Formula  Case  Functional  Mean Ir–OH bond distance [Å]  Average iridium–water bond length [Å]  Mean number of solute–H···OH₂ hydrogen bonds to the outer waters  Mean number of hydrogen bonds donated to the solute by outer-shell water molecules
[Ir(OH)5(H2O)]− in water  six-coordinate octahedral, total spin 1/2  B3LYP-D4/C-PCM with 12 explicit outer waters  2.002  2.109  6.3  8.3